Calculated properties

| compound | symmetry | method | remark | formation energy [eV per atom] |
|---|---|---|---|---|
| rhombohedral ordered Cd₀.₄Hg₀.₆S₀.₂Se₀.₈ | R3m, no. 160 | DFT-r2SCAN | - | -0.46 |
| rhombohedral ordered MgSe₀.₂₅Te₀.₇₅ | R3m, no. 160 | PET-OMat-S (machine-learned potential) | - | -0.96 |
| rhombohedral ordered AlAs₀.₂Sb₀.₈ | R3m, no. 160 | r²SCAN+SOC | - | -0.31 |
| orthorhombic Cl4 O4 Sc3 V1 | Fmm2, no. 42 | HSE06+D3(BJ) | - | -3.00 |
| monoclinic Br4 Cl2 In1 Rb1 Sn1 | C2, no. 5 | DFT-r2SCAN | - | -1.37 |
| double perovskite Ba₂ZnWO₆ | - | DFT-r2SCAN | - | -2.70 |
| Pd3AgCu2 | P-3m1 | DFT-HSE06 | - | -0.14 |
| cubic Au₃VTe₄ (gold vanadium telluride) | P4̄3m, no. 215 | SCAN | doubtful: it includes the strain energy of another functional's geometry | -0.29 |
| BeAu2I3Br | Cm | DFT-PBEsol | - | -0.39 |
| monoclinic ordered AlSe₀.₅S₀.₅ | P2/m, no. 10 | DFT-PBEsol | - | -0.69 |
| hexagonal NbNiCuAl intermetallic | P6₃mc, no. 186 | r²SCAN+rVV10 | - | -0.30 |
| NbRuPtCu | Pmmm | DFT-r2SCAN | - | -0.37 |
| tetragonal Au2 Cu1 In2 Sb1 | P4̄m2, no. 115 | r²SCAN-L | - | -0.03 |
| cubic TiIr₆Rh intermetallic | Fm3̄m, no. 225 | revTPSS | - | -0.37 |
| monoclinic In₂Ti₂O₇ (indium titanium oxide) | C2/m, no. 12 | r²SCAN+D3(BJ)-ATM | - | -2.64 |
| tetragonal CaY₂SnC (calcium yttrium tin carbide) | P4/mmm, no. 123 | vdW-DF3-opt2 | - | -0.65 |